DFT results

Neutral B on the N site in rhombohedral BN (64-atom supercell, B-rich conditions) was studied in SevenNet-0 (machine-learned potential) (remark: doubtful: it includes the strain energy of another functional's geometry), where its formation energy E<sub>f</sub> equals 4.57 eV. Neutral Zn on the Ni site (next to 9 Ni and 3 Zn) in Ni<sub>4</sub>Zn (R-3m) (35-atom supercell, Ni-rich conditions) was studied in DFT-PBEsol, where its formation energy E<sub>f</sub> equals -0.06 eV. Within r2SCAN+SOC, neutral Ru on the Zr site in ZrRuPdGa (I-4m2) (32-atom supercell, elemental reference states) is found to have a formation energy E<sub>f</sub> of 2.58 eV. Within BLYP, neutral Zn on the Sb site (8-fold site) in SrZnSb<sub>2</sub> (I4/mmm) (40-atom supercell, elemental reference states) (remark: doubtful: it includes the strain energy of another functional's geometry) is found to have a formation energy E<sub>f</sub> of 0.05 eV. Within SevenNet-l3i5 (machine-learned potential), a neutral Co-on-Ti antisite in Ti2CoNi2Si4 (P-3m1) (36-atom cell, from the pure elements) is found to have a formation energy E<sub>f</sub> of 1.55 eV. Within BLYP, a neutral La-on-Ru antisite in LiLa2RuO6 (P21/c) (40-atom cell, from the pure elements) (remark: not the ground state; doubtful: it includes the strain energy of another functional's geometry) is found to have a formation energy E<sub>f</sub> of 0.47 eV. Within DFT-HSE06, a neutral Sc-site vacancy in ScAl<sub>2</sub>Si (I-4m2) (36-atom supercell, elemental reference states) (remark: doubtful: it includes the strain energy of another functional's geometry) is found to have a formation energy E<sub>f</sub> of 2.17 eV. Within rSCAN, neutral Hf on the Zr site in HfZrO<sub>2</sub>Se<sub>2</sub> (Pmm2) (24-atom supercell, elemental reference states) (remark: doubtful: it includes the strain energy of another functional's geometry) is found to have a formation energy E<sub>f</sub> of -0.18 eV. Within r2SCAN+D3(BJ)-ATM, neutral Mo on the Ti site in TiMoCN (P6<sub>3</sub>mc) (32-atom supercell, elemental reference states) is found to have a formation energy E<sub>f</sub> of 1.08 eV. Within DFT-PBEsol, a neutral Rh-site vacancy in PdRh<sub>2</sub>S<sub>4</sub> (I4<sub>1</sub>/amd) (28-atom supercell, elemental reference states) is found to have a formation energy E<sub>f</sub> of 2.80 eV. Within N12, neutral Zn on the Sb site in Zn<sub>2</sub>BiSbO<sub>6</sub> (R-3) (40-atom supercell, elemental reference states) is found to have a formation energy E<sub>f</sub> of 4.37 eV. Neutral interstitial As in Hf<sub>4</sub>Sb<sub>2</sub>AsP (P-3m1) (32-atom supercell, elemental reference states) was studied in SCAN (remark: doubtful: it includes the strain energy of another functional's geometry), where its formation energy E<sub>f</sub> equals 3.02 eV. Within r2SCAN+rVV10, a neutral S vacancy (site 4 of 4) in Mg2Zn3S4Se (Cm) (30-atom cell, from the pure elements) is found to have a formation energy E<sub>f</sub> of 4.44 eV. A neutral B-site vacancy (site 1 of 3) in VW<sub>3</sub>Cr<sub>2</sub>B<sub>4</sub> (C2) (30-atom supercell, elemental reference states) was studied in DFT-r2SCAN, where its formation energy E<sub>f</sub> equals 1.66 eV. Within DFT-r2SCAN, a neutral Si vacancy in Y3CoAl3Si2 (P31m) (27-atom cell, from the pure elements) is found to have a formation energy E<sub>f</sub> of 2.33 eV. Within DFT-HSE06, a neutral Pt-site vacancy (site 1 of 4) in Pt<sub>9</sub>Sn<sub>2</sub>Bi (P4/mmm) (24-atom supercell, elemental reference states) (remark: doubtful: it includes the strain energy of another functional's geometry) is found to have a formation energy E<sub>f</sub> of 0.63 eV. Within DFT-PBEsol, a neutral Ca-site vacancy in CaLaPdCu (F-43m) (32-atom supercell, elemental reference states) (remark: doubtful) is found to have a formation energy E<sub>f</sub> of 2.01 eV. Within DFT-PBEsol, a neutral Al interstitial in ScZr9Al2 (P4/mmm) (24-atom cell, from the pure elements) is found to have a formation energy E<sub>f</sub> of 2.20 eV. Within MACE-MPA-0 (machine-learned potential), neutral interstitial As in Ni<sub>5</sub>GeAs (P4/mmm) (28-atom supercell, elemental reference states) is found to have a formation energy E<sub>f</sub> of 1.69 eV. A neutral Hf-site vacancy in Hf<sub>2</sub>InC MAX phase (P6<sub>3</sub>/mmc) (32-atom supercell, elemental reference states) was studied in DFT-PBEsol, where its formation energy E<sub>f</sub> equals 5.55 eV. A neutral Zn-site vacancy (site 4 of 5) in CdZn<sub>5</sub>SSe<sub>5</sub> (Cm) (36-atom supercell, elemental reference states) was studied in DFT-HSE06, where its formation energy E<sub>f</sub> equals 4.64 eV. Within DFT-PBEsol, neutral Tl on the Rb site in RbTl<sub>3</sub>I<sub>4</sub> (Cmmm) (32-atom supercell, elemental reference states) is found to have a formation energy E<sub>f</sub> of 1.77 eV. Within DFT-HSE06, a neutral O-site vacancy (4-fold site) in BaNiSe<sub>2</sub>O<sub>8</sub> (R-3) (36-atom supercell, elemental reference states) is found to have a formation energy E<sub>f</sub> of 1.47 eV. Neutral Cu on the Ru site in RuCu<sub>3</sub>Al<sub>4</sub> (P4/mmm) (32-atom supercell, elemental reference states) was studied in vdW-DF-cx (remark: doubtful: it includes the strain energy of another functional's geometry), where its formation energy E<sub>f</sub> equals 0.94 eV.